{"formula": "Pt_1 on Au(111)", "xc": "r2SCAN+rVV10", "remark": "this method missed its lab check on metal adatoms", "adsorption energy relative to the free atom (negative = bound) [eV]": -4.202}
{"formula": "monoclinic HfO₂", "case": "Lu–W defect pair (Lu_Hf–W_Hf), charge -1, spin 1, about C1 symmetry, nucleus: W with 7 O at 1.99 to 2.19 Å, part of the defect and with the most spin", "xc": "PBEsol on HSE06 geometries", "atomic spin population (Voronoi partitioning) [electrons]": 1.365}
{"formula": "luzonite Ga3AlAs4", "sg": "P-43m", "case": "Ru on Ga's site, an ordered alloy", "xc": "r²SCAN", "remark": "the spin is unsure", "number of unpaired electrons per defect of charge +1": 0.0, "number of unpaired electrons per defect of charge 0": 1, "number of unpaired electrons per defect of charge -2": 3, "on-site magnetic moment of Ru in the 0 charge state, integrated over the PAW sphere [μ_B]": 0.56, "on-site magnetic moment of Ru in the -2 charge state, integrated over the PAW sphere [μ_B]": 1.73}
{"formula": "Ir in place of one Nb atom 1.2 Å below the Si-terminated NbSi2(10-12) surface", "xc": "BEEF-vdW on rescaled rev-vdW-DF2 geometries", "remark": "the same calculation in rev-vdW-DF2 missed its lab check on pure metals", "Ir_Nb defect formation energy with chemical potentials from solid Ir and solid Nb [eV]": 0.00, "energy change on moving the impurity to this site from an equivalent site 4.1 Å below the surface [eV]": -0.99}
{"formula": "bilayer of boron phosphide on MoSSe (Se-Mo-S from the bottom) sliding from AbA Bc to AbA Ca stacking", "case": "stacking listed bottom to top, anions in uppercase, layers strained to a common in-plane lattice constant", "xc": "rev-vdW-DF2", "remark": "not checked against measurements; only one of the two stackings is stable, so it can't switch", "change in the electrostatic potential offset (upper vacuum plateau minus lower) [mV]": -2.0, "2D ferroelectric polarization (half the magnitude of the out-of-plane dipole change per area on switching) [pC/m]": 0.009}
{"formula": "wurtzite AlN", "case": "Hf–Zr defect pair (Hf_Al–Zr_Al), charge 0, spin 1, about Cs symmetry, nucleus: Al with 4 N at 1.86 to 1.90 Å, 3.2 Å from the atom with the most spin, mean of 2 alike", "xc": "r2SCAN on HSE06 geometries", "remark": "the ground state is unsure", "atomic spin population (Voronoi partitioning) [electrons]": 0.005}
{"formula": "aqueous reaction of water with the SiO₂ model cluster Si(OSiH₃)F₂-OSiH₃ that breaks the Si–O bond", "case": "associative reaction in pure water with 2 more waters included explicitly", "xc": "ωB97M-V/C-PCM//B3LYP-D4", "remark": "this method missed its lab check", "relative Gibbs energy of the post-reaction complex (25 °C, separated reactants as zero) [kJ/mol]": 32.5}
{"formula": "α-cristobalite SiO2(101) with 4.9 single silanols per nm²", "case": "N atom (in a molecule with no bond to the surface; bonded to 2 C and Zr; one of 4 alike) of intact adsorbed Zr(NMe2)4, coverage 0.61 per nm²", "xc": "r2SCAN on r2SCAN+rVV10 geometries", "remark": "at best metastable, as a reacted form is lower", "Bader atomic charge q(N) in the electronic ground state [e]": -1.30, "N Bader charge (core-hole state, incl. hole charge) [e]": -1.20, "ΔN_Bader of the adsorbate (core-hole state minus ground state, overestimates charge transfer)": 0.06, "spread of initial-state N 1s binding-energy shifts over like sites (maximum minus minimum) [eV]": 0.26}
{"formula": "Cr₃Si", "sg": "Pm3̄n, no. 223", "case": "randomly distributed Cr vacancies, defect concentration 8% on the Cr sublattice, 6.2 per 100 sites overall, FM starting configuration", "xc": "GGA-PBEsol", "remark": "from only one cell", "g(EF), electronic density of states per atom at the Fermi level [states/(eV atom)]": 0.77}
{"formula": "Al GB diffusion, Σ5 (001) twist boundary in fcc Cu", "xc": "r²SCAN", "remark": "this method missed its lab check", "Al–V pair migration energy along [310] (Cu sites) [eV]": 0.37}
{"formula": "WC", "sg": "P6̄m2, no. 187", "case": "Ir diffusing by the vacancy mechanism, on the W sublattice, in a pair with one W vacancy", "xc": "r²SCAN", "remark": "not checked against measurements; activation energies built on it missed their lab check", "barrier to migration parallel to the (001) plane [eV]": 4.29, "upper limit on the migration energy for diffusion in all three dimensions [eV]": 4.44, "E_saddle,max (solute hops) − E_min (solute–vacancy pair) [eV]": 4.29}
{"formula": "aqueous SiF₃-NHCH₃ + F⁻ reaction (Si–N cleavage, SiCN cluster model)", "case": "3 additional explicit water molecules, 1 M etchant, associative mechanism", "xc": "ωB97M-V/SMD//B3LYP-D4", "remark": "this method missed its lab check; ωB97M-V's Si-N barriers are far below those from measured etch rates", "electronic part (gas phase) of the Gibbs activation barrier at 25 °C [kJ/mol]": 19.8, "continuum solvation correction ΔΔG_solv to the free-energy barrier at 25 °C [kJ/mol]": 37.5, "ΔZPVE term in ΔG‡ (25 °C) [kJ/mol]": -8.9, "thermal enthalpy correction to ΔG‡ (excluding ZPE) at 25 °C [kJ/mol]": 2.4, "entropic component of the activation free energy (−TΔS, 25 °C) [kJ/mol]": -7.1}
{"formula": "Al₇InN₈", "sg": "Cm, no. 8", "case": "Ce substituting for In (Ce_In), ordered alloy", "xc": "r2SCAN with HSE06 band edges", "remark": "such peaks were too low in GaN; not checked against measurements", "peak photon energy emitted if hole capture by the 0 charge state is radiative [eV]": 2.42}
{"formula": "a-InGaZnO (In:Ga:Zn = 2:1:3)", "case": "O atom (bonded to 2 In and 3 Zn; to 1 In and 3 Zn without the defect; 3.54 Å from the defect) at an O vacancy holding one H (charge +1; as H on metal; the missing O was bonded to 1 Ga and 3 Zn; nearest metals Zn at 1.8 Å, Zn at 2.0 Å, Zn at 2.3 Å, Ga at 2.9 Å and Zn at 3.4 Å)", "xc": "LAK on r2SCAN geometries", "remark": "such values missed their lab check; a learned potential made the glass", "NQCC C_Q for ¹⁷O [MHz]": 1.52}
{"formula": "aqueous cleavage of the Si-O bond of Si(OSiH3)2(O⁻)-OSiH3 (a cluster model of SiO2 in an alkali) by acid hydrolysis with H3O⁺", "case": "3 additional explicit water molecules, 1 M etchant, associative mechanism", "xc": "PBE0-D3(BJ)/SMD//B3LYP-D4", "remark": "this method missed its lab check; the change with temperature is unreliable", "log10 k (Eyring, per bond, k in s⁻¹, 80 °C, 1 M etchant)": 2.4, "log10 k (Eyring, per bond, k in s⁻¹, 160 °C, 1 M etchant)": 4.0}
{"formula": "bare diamond(100), with symmetric dimers (2×1)", "case": "etch step O3(g) → O (on 1 C) + O2 (on 1 C) (O3 breaking its O-O bond), 1.01 nm² slab cell", "xc": "r2SCAN+rVV10", "remark": "not checked against measurements; its electronic state is in doubt; r2SCAN+rVV10's magnetism here may be an artefact", "reaction energy from the separated reactants to the product [eV]": -4.75}
{"formula": "β-Si₃N₄", "sg": "P6₃/m, no. 176", "case": "C–Ge defect pair (C_Si–Ge_Si), N↑ − N↓ equivalent to 0 μB at q = 0 and 1 μB at q = -1, higher-lying local minimum at q = 0", "xc": "HISS", "remark": "from an extrapolated curve; such values missed their lab check", "ΔE_rel at q = -1, initial geometry q = 0 [eV]": 2.63, "Huang–Rhys factor S for relaxation in charge state -1 from the geometry of charge state 0": 59}
{"formula": "B1 MgO", "case": "B–Na defect pair (B_Mg–Na_Mg), charge -1, spin 1/2, about Cs symmetry, nucleus: Mg with 6 O at 2.05 to 2.13 Å and 1 B at 2.53 Å, 2.53 Å from the atom with the most spin, mean of 2 alike", "xc": "HSE", "remark": "the isotropic part lacks core polarization", "smallest-magnitude principal value of the ²⁵Mg hyperfine tensor [MHz]": -4.13, "²⁵Mg HFC principal component Aii (middle in magnitude) [MHz]": -4.21, "²⁵Mg HFC principal component Aii (largest in magnitude) [MHz]": -4.59}
{"formula": "reaction Al(N(CH3)2)(Me-amd)* → Al(N(CH3)2)* + Me-amd* on Al-terminated Ni2Al3(10-11)", "case": "Me-amd: N,N'-dimethylacetamidinate", "xc": "harmonic transition-state theory on RPBE//rev-vdW-DF2", "log₁₀ of the forward rate constant kf (s⁻¹) at 200 °C": 7.7, "log₁₀ of the forward rate constant kf (s⁻¹) at 300 °C": 8.8, "log₁₀ of the forward rate constant kf (s⁻¹) at 400 °C": 9.5, "log10 kb (s⁻¹ per site, unit coverages) at 300 °C": 5.7}
{"formula": "hexagonal La₂O₃", "sg": "P3̄m1, no. 164", "case": "Hf–Sr defect pair (Hf_La–Sr_La), charge 0, on the O site with 4 La at 2.37 to 2.45 Å, atom: O with 1 Hf at 2.14 Å, 3 La at 2.58 to 2.81 Å and 1 Sr at 2.91 Å, 2.1 Å from the defect", "xc": "r²SCAN", "ground-state q_Bader(O) [e]": -1.42, "Bader charge difference Δq of O (defective minus pristine crystal) [e]": 0.02}
{"formula": "monatomic chlorine adsorbed on the (110) facet of CoAl terminated by both Al and Co after uptake of 6.6 hydrogen adatoms per square nanometer", "case": "slab cell with a surface area of 0.91 nm²", "xc": "optB88-vdW//rev-vdW-DF2", "remark": "the same calculation in rev-vdW-DF2 missed its lab check on clean surfaces", "adsorption energy E_ads (negative = bound) [eV]": -3.57, "coverage-induced change in adsorption energy from the clean surface (positive if weaker) [eV]": 0.18}
{"formula": "Mo substituting for Al at the (211) twin boundary of θ-CuAl₂", "case": "solute coverage of 1.36 nm⁻²", "xc": "RPBE", "remark": "not checked against measurements; may include another fault beside the boundary", "E_seg (best site, relative to the matching site in bulk CuAl₂, negative if bound) [eV]": -0.84}
{"formula": "AlRh", "sg": "Pm3̄m, no. 221", "case": "vanadium diffusing by the vacancy mechanism, on the Al sublattice, in a pair with one Al vacancy", "xc": "PBEsol on r2SCAN geometries", "remark": "the same calculation in r2SCAN missed its lab check", "diffusion activation energy at constant vacancy concentration [eV]": 2.83}
{"formula": "hydroxylated (0001) surface of α-Al₂O₃ with OH coverages of 5.1 nm⁻² (terminal) and 5.1 nm⁻² (bridging)", "case": "surface O atom (bonded to H and Al, and to Hf of the adsorbate; level with the adsorbate-free surface's top heavy atom; one of 2 alike) beside intact adsorbed HfCl4, adsorbed at an areal density of 0.73/nm²", "xc": "r2SCAN ΔSCF on r2SCAN+rVV10 geometries", "remark": "its lab check passed, but had no case like this; a bond of the surface opens", "O 1s BE (vs. E_vac of the adsorbate-free surface, one-point calibration to experiment) [eV]": 538.49, "ΔBE(O 1s) vs. the substrate peak [eV]": 1.97, "initial-state O 1s chemical shift referenced to the substrate signal [eV]": 1.44, "final-state component of the O 1s CLS (referenced to the substrate line) [eV]": 0.53}
{"formula": "an extra In atom in densified amorphous SiO2", "case": "mean over cells' lowest sites", "xc": "DD-PBE0 on r2SCAN geometries", "remark": "not checked against measurements; the glass is a bond-switching model", "transition level ε(3+/1+) measured from the VBM [eV]": 3.15, "transition level ε(1+/0) measured from the VBM [eV]": 7.70}
{"formula": "zinc-blende CdTe", "sg": "F-43m", "case": "interstitial Cl", "xc": "DD-RSH-CAM", "remark": "a lower state may be missing; spin-orbit coupling matters here, and is left out; this method missed its lab check", "transition level ε(1+/1−) measured from the VBM [eV]": 0.80, "transition level ε(1+/1−) measured down from the CBM [eV]": 1.16}
{"formula": "bilayer of α-In2Se3-type Ga2Te3 (fourfold side down) on α-In2Se3-type Ga2Te3 (fourfold side up) in AcBbA BaAcB stacking", "case": "site order: bottom to top, uppercase = anion", "xc": "rev-vdW-DF2 with spin-orbit coupling", "remark": "not checked against measurements; rough, as the gap is nearly or fully closed; a layer's own planes slip at some shifts, so it may keep its form only by symmetry", "absolute Γ-point VBM position (referenced to the vacuum above) [eV]": -5.158, "VBM weight on layer 1 from the bottom [%]": 50, "VBM weight on layer 2 from the bottom [%]": 50, "conduction band minimum (CBM) relative to the top-side vacuum level, at 0.96 of the way from Γ to M [eV]": -5.106, "CBM weight on layer 1 from the bottom [%]": 50, "CBM weight on layer 2 from the bottom [%]": 50}
{"formula": "O transport along the (112̄4)/[11̄00] symmetric tilt grain boundary in hexagonal close-packed Ru", "xc": "GGA-PBEsol", "remark": "the same calculation in r2SCAN missed its lab check", "relative energy of substitutional O, referenced to the most stable O state there [eV]": 0.79, "ΔE(O_i) relative to the most stable O state there [eV]": 0.00}
{"formula": "Ta", "sg": "Im3̄m, no. 229", "case": "Re_Ta at the 71° mixed 1/2⟨111⟩ dislocation, 1/2⟨111⟩(110) slip system, dislocation line along ⟨111⟩, one defect every 8.5 Å along the dislocation", "xc": "GGA-PBEsol", "distance between Re and its closest neighboring atom at the core [angstrom]": 2.67, "net charge of Re at the dislocation core from Löwdin population analysis [e]": 0.20, "distance from the dislocation core center to the most stable site [angstrom]": 5.5, "percentage excess in Voronoi volume at its preferred site in the pristine core [%]": -2.6}
{"formula": "amorphous Ru65Ta35", "case": "melt-quenched, atoms at rest", "xc": "r2SCAN + Kubo-Greenwood on PBEsol geometries", "remark": "this method missed its lab check on glasses; a learned potential made the glass", "electrical resistivity in the T → 0 limit [μΩ·cm]": 139}
{"formula": "GaN(0001), with OH on three in four of the top Ga atoms and H2O on the rest", "case": "Si atom (in SiH3; bonded to 3 H, and to O of the surface) of the adsorbed product of the step O-H* + SiH3(NiPr2) → O-SiH3* + HNiPr2, coverage 0.95 per nm²", "xc": "r2SCAN ΔSCF on r2SCAN+rVV10 geometries", "remark": "its lab check passed, but had no case like this; the slab has an unscreened polarization field; the surface is metastable, as it has a lower form; the slab's own field lowers the top's lines by roughly 0.2 eV against the substrate's; the product may have lower forms", "Si 2p3/2 BE (vs. E_vac of the adsorbate-free surface, one-point calibration to experiment) [eV]": 105.82}
{"formula": "(111)-oriented Si slab terminated with one Cl per top atom and then given 2.6 F-for-Cl substitutions per nm²", "case": "recoil ejection of F from the surface, F atom 0.45 Å below the topmost atom, with 1 F-Si bond to the surface, recoil along the outward surface normal, 1.15 nm² cell, 0 K", "xc": "r²SCAN", "remark": "Bader's method divides the host's own bonds unreliably", "average net atomic charge (Bader) per Si atom bonded to it before the recoil is applied [e]": 0.80}